According to r2SCAN meta-GGA, LaIn2 in #191 has an E_form of -0.65 eV atom⁻¹.
At the vdW-DF3-opt2 level, LiDyS2 in #194 shows an E_form of -1.91 eV atom⁻¹.
At the r2SCAN meta-GGA level, RbWO3 in #221 shows an E_form of -2.22 eV atom⁻¹.
According to DFT (PBE), KBaVS4 in #11 has an E_form of -1.40 eV atom⁻¹.
At the r2SCAN+rVV10 level, CoPS in #31 shows an E_form of -0.64 eV atom⁻¹.
According to r2SCAN meta-GGA, Li2PbO2 in #6 has an E_form of -1.65 eV atom⁻¹.
According to r2SCAN meta-GGA, TiRh2Be in P4/mmm has an E_form of -0.82 eV atom⁻¹.
At the r2SCAN+rVV10 level, Li2PtO6H6 in #162 shows an E_form of -1.15 eV atom⁻¹.
According to r2SCAN meta-GGA, BaZr(BO3)2 in #15 has an E_form of -3.10 eV atom⁻¹.
At the r2SCAN+rVV10 level, dolerophanite (Cu2O(SO4)) shows an E_form of -1.12 eV atom⁻¹. When it is measured, the formation enthalpy is -927.6 kJ/mol (298 K).
According to r2SCAN+U, NaLiV2Cl6 in #146 has an E_form of -1.78 eV atom⁻¹.
At the r2SCAN+rVV10 level, TlWSe2Cl in #29 shows an E_form of -0.83 eV atom⁻¹.
According to r2SCAN meta-GGA, Ba3Nb2O8 in #148 has an E_form of -3.16 eV atom⁻¹.
At the r2SCAN meta-GGA level, FeSbTe in #14 (spin-restricted) shows an E_form of 0.03 eV atom⁻¹.
According to r2SCAN meta-GGA, hexagonal LaBr3 has an E_form of -2.31 eV atom⁻¹. When it is measured, the formation enthalpy is -907.2 kJ/mol.
At the HSE06 hybrid DFT level, CsCuMg2Se3 in #131 shows an E_form of -1.12 eV atom⁻¹.
According to r2SCAN meta-GGA, KFeMo2O8 in #164 has an E_form of -2.08 eV atom⁻¹.
According to r2SCAN+rVV10, Ti2NbBr6 in #2 has an E_form of -1.21 eV atom⁻¹.
According to vdW-DF-cx, Ba2MgI6 in P-3 has an E_form of -1.57 eV atom⁻¹.
According to HSEsol, Na2CuAs in #63 has an E_form of -0.44 eV atom⁻¹.
At the r2SCAN+U level, tavorite-type LiFe(PO4)F shows an E_form of -2.46 eV atom⁻¹.
According to r2SCAN meta-GGA, PrCo2Ni3 in #51 has an E_form of -0.08 eV atom⁻¹.
At the r2SCAN meta-GGA level, RbAlTe2O8 in C2/m shows an E_form of -1.53 eV atom⁻¹.
According to DFT (PBE), LaFe2Ge2 in #139 has an E_form of -0.45 eV atom⁻¹.
According to HSEsol, LiMgP in P-43m has an E_form of -0.84 eV atom⁻¹.
At the r2SCAN meta-GGA level, CsAuO2 in Cmcm shows an E_form of -0.89 eV atom⁻¹.
According to DFT (PBE), U2As3 in #62 has an E_form of -0.62 eV atom⁻¹.
According to r2SCAN+U+rVV10, NbMoCl6 in #5 has an E_form of -1.36 eV atom⁻¹.
According to DFT (PBE), HfTiNb2Ru4 in #123 has an E_form of -0.45 eV atom⁻¹.
According to r2SCAN+U+rVV10, Na2Mn5Cl12 in #12 has an E_form of -1.71 eV atom⁻¹.
According to r2SCAN+rVV10, Cs2AgAuCl6 in #123 has an E_form of -1.36 eV atom⁻¹.
At the DFT (PBE) level, Ba2Sb2As in Fmmm shows an E_form of -0.86 eV atom⁻¹.